Simulation summary

We ran PBEsol on Sb on P's site in zinc-blende BP (space group F-43m) (neutral) and found that its Sb–B distance to the 4 nearest B neighbors is 2.16 Å and its k_stretch(Sb–B) for the 4 nearest B atoms is 11.6 eV/Å².